Computed values

Within transition-state theory on rev-vdW-DF2//r²SCAN+rVV10, the reaction O-H* + Ta(NMe2)5 → O-Ta(NMe2)4* + HNMe2 (Ta(NMe2)5 = pentakis(dimethylamido)tantalum) at a full inhibitor layer of (dimethylamino)trimethylsilane (bound by SiMe3(NMe2) + H* → SiC3H9* + C2H7N; 2.8 per nm²), less one molecule per cell, on amorphous SiO2 surface bearing 4.1 OH groups per nm² (1.45 nm² cell, gas at 10 Pa) (remark: not checked against measurements; one patch of a glass that a learned potential made; the slab has a lower form; with estimated vibrations) is found to have a log10 of the net rate per site in s⁻¹ at 150 °C, for this reaction in the absence of competing ones of -7.4, a log10 of the net rate per site in s⁻¹ at 250 °C, for this reaction in the absence of competing ones of -6.9 and a log10 of the net rate per site in s⁻¹ at 350 °C, for this reaction in the absence of competing ones of -6.5.

H2 adsorbed on a full inhibitor layer of benzaldehyde (bound by benzaldehyde → C7H5O* + ½ H2; 2.0 per nm²) on Mo (110), bare (1.54 nm² cell) was studied in r²SCAN+rVV10 (remark: this method missed its lab check on layers' densities and losses), where its energy change on adsorption of the intact molecule (negative if bound) equals -0.34 eV.

gaseous GaMe(OH)2 (name: dihydroxo(methyl)gallium) was studied in ωB97X-D3(BJ), where its R_Ga–C equals 1.946 Å, its minimum center–ligand bond length r(Ga–O) equals 1.784 Å, its maximum Ga–O distance (central atom to ligand) equals 1.794 Å, its smallest C–Ga–O valence angle equals 122 degrees, its θ_max(C–Ga–O) equals 127 degrees and its O–Ga–O valence angle equals 111 degrees.

Sb on Al's site in α-Al2O3 in R-3c was studied in G₀W₀@r²SCAN + r²SCAN relaxation energies (remark: a charge may not be stable; the host's gap may be too narrow; not converged with the cell's size; not checked against measurements), where its (0/−1) acceptor level above the valence band equals 7.70 eV and its (−1/−2) double acceptor level above the valence band equals 7.76 eV.

the surface reaction CNH_ads → CN_ads + H_ads on NiSi(010) terminated by both Ni and Si atoms (axis convention b < a < c) was studied in harmonic transition-state theory on RPBE//rev-vdW-DF2, where its base-10 logarithm of the forward reaction rate constant in s⁻¹ at 200 °C equals 4.7, its base-10 logarithm of the forward reaction rate constant in s⁻¹ at 300 °C equals 6.2, its base-10 logarithm of the forward reaction rate constant in s⁻¹ at 400 °C equals 7.2 and its 300 °C reverse rate constant per site at unit coverages, log10(k/s⁻¹) equals 4.0.

Within RPBE, the Al adatom on Al/Zr-terminated L12 Al3Zr(111) (ideal cut) (remark: the same calculation in r2SCAN missed its lab check on pure metals' adatoms) is found to have a hopping barrier of 0.37 eV and an Ea of diffusion, formation energy included, stoichiometric crystal at 300 °C of 1.24 eV.

Within r²SCAN + Boltzmann transport with a constant mean free path, Au3Cd in No. 221 (r2SCAN structure) (remark: this method missed its lab check) is found to have a 295 K Hall concentration (unsigned, from the mean Hall coefficient) of 9.63 ×10²² cm⁻³ and a Hall-effect mobility at 295 K per nm of carrier mean free path of 0.736 cm² V⁻¹ s⁻¹.

Within harmonic transition-state theory on rev-vdW-DF2, the reaction Mo(NH3)Br3* → Mo(NH2)Br3* + H* on Mo/N-terminated β-Mo2N(001) (remark: this method missed its lab check on barriers; the barrier may be far too high, as the path may not begin at the reactant's lowest pose) is found to have a base-10 logarithm of the forward reaction rate constant in s⁻¹ at 200 °C of 7.9, a base-10 logarithm of the forward reaction rate constant in s⁻¹ at 300 °C of 8.7, a base-10 logarithm of the forward reaction rate constant in s⁻¹ at 400 °C of 9.3 and a 300 °C reverse rate constant per site at unit coverages, log10(k/s⁻¹) of -2.2.

Within r²SCAN+rVV10, a 4-layer stack of H-MoTe2 in AbA CaC AbA BcB stacking (sites lettered from the bottom, anions in capitals) is found to have a vertical distance between the adjacent surface atomic planes of layers 1 and 2, counted from the bottom of 3.571 Å, a vertical distance between the adjacent surface atomic planes of layers 2 and 3, counted from the bottom of 3.564 Å and a vertical distance between the adjacent surface atomic planes of layers 3 and 4, counted from the bottom of 3.567 Å.

one sulfur atom on defect-free free-standing single-layer hexagonal BN was studied in r²SCAN+rVV10 (remark: barely checked against measurements), where its BE at the most stable site (vs. gas-phase atom, positive if bound) equals 0.75 eV.

Within DFT-r2SCAN, ZnO (P63mc) with S on 2.78% of the O sites (1.2×10²¹ cm⁻³) (periodic array of neutral dopants, at the undoped r2SCAN lattice, no spin-orbit coupling) (remark: not checked against measurements) is found to have a valence band edge shift due to doping (lowest split component) of -0.225 eV, a share of the valence-band-edge spectral weight in the lowest split level of 14 %, a doping shift ΔEv of the second-lowest-energy component of the split VB edge of 0.100 eV and a spectral weight in the next-to-lowest level arising from valence band edge splitting of 80 %.

splitting of chemisorbed SiHI into adsorbed SiI and a hydrogen adatom on Si-terminated TaSi2(10-12) was studied in RPBE//rev-vdW-DF2 (remark: not checked against measurements), where its surface reaction energy ΔE, each adsorbate in its own cell equals -0.27 eV.

Within r²SCAN+rVV10, CO adsorbed on bare GaN(10-10) (coverage 1.01 per nm², intact) is found to have a shortest C(adsorbate)-Ga(surface) bond length of 2.00 Å, a shortest C(adsorbate)-N(surface) bond length of 1.38 Å and a maximum adsorption-induced C–O bond length change of 0.066 Å.

the aqueous deprotonation reaction [VO(H3SiO4)(OH)(H2O)3]⁺ → [VO(H3SiO4)(OH)2] + H⁺ + 2 H2O (ligand, in any protonation state: silicate) was studied in ωB97M-V/SMD//B3LYP-D4 with no outer waters and a literature proton hydration energy (remark: this method missed its lab check; the method's mean absolute error on like measurements is 4.1 log units), where its acid dissociation constant (pKa) at 25 °C equals -10.5 and its standard free energy of reaction (ΔG°_r, 25 °C) equals -59.7 kJ mol⁻¹.

AlH3 adsorbed on Al-terminated γ-TiAl(110) was studied in detailed balance with unit sticking on optB88-vdW//rev-vdW-DF2 (remark: the same calculation in rev-vdW-DF2 missed its lab check on binding energies), where its base-10 logarithm of the desorption rate constant in s⁻¹ at 200 °C equals -3.4, its base-10 logarithm of the desorption rate constant in s⁻¹ at 300 °C equals 0.0 and its base-10 logarithm of the desorption rate constant in s⁻¹ at 400 °C equals 2.4.

Within transition-state theory on r²SCAN+rVV10, RuO4 adsorbed on a full inhibitor layer of 1,2,4-triazole (bound by triazole → C2H3N3*; 3.8 per nm²), less one molecule per cell, on bare Ru(0001) (1.57 nm² cell) (remark: not checked against measurements; with estimated vibrations) is found to have an activation energy for molecular desorption from the Arrhenius equation at 250 °C of 4.01 eV, a log10 A (s⁻¹), molecular desorption, 250 °C of 17.7, a log10 k_des (k_des in s⁻¹) for desorption of the intact molecule at 150 °C of -30.0, a log10 k_des (k_des in s⁻¹) for desorption of the intact molecule at 250 °C of -20.9 and a log10 k_des (k_des in s⁻¹) for desorption of the intact molecule at 350 °C of -14.7.

the dissociation of adsorbed C2 into 2 C adatoms on Hf/N-terminated HfN(100) was studied in rev-vdW-DF2 (remark: not checked against measurements; the program warned about an electronic state), where its surface reaction energy ΔE, each adsorbate in its own cell equals 1.37 eV.

the cleavage of the Si–Ge bond by aqueous F⁻ in the SiF3-GeH3 cluster model of SiGe (3 further explicit waters, etchant at 1 mol/L, associative path) was studied in LC-ωPBE-D3(BJ)/SMD//B3LYP-D4 (remark: this method missed its lab check), where its relative Gibbs energy of the pre-reactive complex (25 °C, separated reactants as zero) equals 40.7 kJ mol⁻¹, its relative free energy ΔG of the adduct IM1 at 25 °C (separated reactants taken as zero) equals -16.2 kJ mol⁻¹, its ΔG‡(TS2) with respect to the separated reactants for Si–O bond formation at 25 °C equals 7.2 kJ mol⁻¹, its ΔG of the second intermediate vs. separated reactants (adduct, 25 °C) equals -4.0 kJ mol⁻¹, its ΔG(TS3, Si–Ge cleavage) vs. separated reactants at 25 °C equals 58.0 kJ mol⁻¹ and its relative Gibbs energy of IM3 at 25 °C (bond broken, new group bound to the center, separated reactants = 0) equals 29.0 kJ mol⁻¹.

The reaction Si-H* + MgCp2 → Si-Mg(C5H5)* + CpH (ligand exchange on a hydrogen-ended surface) on Si(111) with all top-layer Si atoms singly H-terminated (1.15 nm² cell) was studied in r²SCAN+rVV10 (remark: not checked against measurements), where its reactant adsorption energy (negative if bound) equals -0.37 eV, its reaction energy after byproduct desorption, relative to the separated reactants equals 0.69 eV, its reaction energy from isolated reactants to adsorbed products (before desorption) equals 0.32 eV and its energy cost of releasing the product molecule from the surface into the gas phase equals 0.37 eV.

Within transition-state theory on r²SCAN+rVV10, a Cu self-adatom on Cu(111) with 25 at.% Pt in the outermost layer (remark: not checked against measurements; the added element's arrangement is assumed; only a scale, as the barrier is under 3 kT) is found to have a single-path hopping rate in the most favourable direction at 250 °C of 2.2e+11 s⁻¹ and a single-path hopping rate in the most favourable direction at 400 °C of 3.7e+11 s⁻¹.

Ge in No. 227 (in tension along [211], other stresses relaxed) was studied in DFT-r2SCAN, where its volumetric strain at a tensile strain of 1% equals 0.6 %, its volumetric strain at a tensile strain of 2.5% equals 1.6 %, its volumetric strain at a tensile strain of 5% equals 3.3 %, its volumetric strain at a tensile strain of 7.5% equals 5.1 %, its volumetric strain at a tensile strain of 10% equals 6.8 % and its volumetric strain at a tensile strain of 12.5% equals 8.5 %.

an extra N atom in amorphous WN (mean over cells, without zero-point energy) was studied in RPBE on rescaled r²SCAN geometries (remark: not checked against measurements; a cell of the glass isn't fully settled; a saddle's energy may be too low, if the glass itself settled; one hop may have a higher saddle; leaves out a cell with no converged saddle; exchange with the host's own atoms wasn't searched, and may be easier; for H in metallic glasses such barriers are mostly above the measured ones; a learned potential made the glass), where its Ea for permeation from N2(g) per atom equals 2.46 eV and its diffusion barrier equals 2.53 eV.

the gas-phase reaction PdCp(allyl) + NH3 → Pd(allyl)(NH2) + CpH was studied in PBE0-D3(BJ) (remark: not checked against measurements), where its reaction enthalpy change, ΔH_rxn (298 K) equals 131.4 kJ mol⁻¹ and its molar reaction entropy Δ_rS_m at 298 K and 1 bar equals 32 J/(mol K).

Within DFT-r2SCAN, Cl segregated at the Σ5 (210)[001] symmetric tilt grain boundary in fcc Ir (substituting for Ir 0.8 Å from the boundary plane, one solute atom per 0.83 nm²) (remark: this method missed its lab check) is found to have an impurity segregation energy with respect to the substitutional position in bulk Ir (negative = attractive) of -1.84 eV.

The reaction PH2* → PH* + H* (decomposition of an adsorbed fragment; the group's H moves to a surface Si atom that is two bonds from its site, and its P atom bonds to a surface Si atom that is bonded to its site) at the two atoms of one dimer (Si-PH2 and Si-H) on otherwise clean (2×1)-Si(001) with a lone Ge atom right below the active site (2.36 nm² cell) was studied in r²SCAN+rVV10 (remark: a bare dimer is flat rather than buckled in some state), where its interatomic distance of the newly created H-Si bond in the reaction product equals 1.49 Å and its interatomic distance of the newly created P-Si bond in the reaction product equals 2.27 Å.

The reaction CH3* + H* → CH4(g) (recombinative desorption) at two neighbouring top atoms (Sc-CH3 and Ga-H) on H/GaN(0001), with the reaction site excluded from the H coverage (H on three top atoms in four, 1.05 nm² cell) was studied in HSE06-D3(BJ)//r²SCAN+rVV10 (remark: r2SCAN+rVV10 missed its lab check on barriers), where its activation energy Ea equals 1.49 eV.

A substitutional tantalum impurity at the carbon site (TaC) in 4H-SiC (on the 2a site with 4 Si neighbours at a mean 1.89 Å) was studied in DFT-HSE06, where its nearest-neighbour distance dNN of Ta (neighbour: Si), charge 0 equals 2.26 Å, its displacement of Ta from the lattice site in charge state 0 equals 1.02 Å, its nearest-neighbour distance dNN of Ta (neighbour: C), charge -1 equals 2.26 Å and its displacement of Ta from the lattice site in charge state -1 equals 0.98 Å.

zinc blende GaN with B on 2.08% of the cation sites (stress-free, one quasi-random Ga47BN48 cell) was studied in DFT (LDA) (remark: not checked against measurements), where its total energy relative to the wurtzite structure equals 9.2 meV per formula unit.

the aqueous SiH2(SiH3)–F + H2O reaction (Si–F cleavage, cluster model of Si following a halogen etch) (3 further explicit waters, in pure water, associative path) was studied in PBE0-D3(BJ)/SMD//B3LYP-D4 (remark: this method missed its lab check), where its maximum Gibbs energy rise from the reactants or any minimum to a later transition state at 25 °C equals 60.1 kJ mol⁻¹ and its base-10 logarithm of the per-bond Eyring rate (s⁻¹) in neat water at 25 °C equals 2.3.

Within ωB97M-V/SMD//B3LYP-D4, the first intermediate in the aqueous cleavage of the Si-N bond of SiH(NH2)2-NHSiH3 (a cluster model of hydrogen-rich nitride or polysilazane) by HF (3 further explicit waters, etchant at 1 mol/L, associative path; at this point: adduct) is found to have a Wiberg bond index of the Si–N bond to the leaving group of 0.77, a partial charge on the central Si from IAO population analysis of 1.56 e, an IAO charge q(N) of the leaving atom of -1.19 e and a Wiberg bond index of the newly formed Si–F bond of 0.46.

Within a collision-limit estimate on r²SCAN-D4//PBE0-D3(BJ), the gas-phase reaction [GaCl2(OMe)]2 → 2 GaCl2(OMe) (remark: not checked against measurements) is found to have an upper bound on log10(k∞/s⁻¹) at 200 °C of -3.9, an upper bound on log10(k∞/s⁻¹) at 300 °C of 0.3 and an upper bound on log10(k∞/s⁻¹) at 400 °C of 3.3.

Within ωB97M-V//r²SCAN+rVV10, Hf(NMe2)4 adsorbed on chlorinated monoclinic HfO2(-111), with 2.3 terminal Cl and 6.9 bridging Cl per nm² (coverage 0.76 per nm², intact) (remark: not checked against measurements) is found to have an E_slab+ads − E_slab − E_ads,free of -0.83 eV.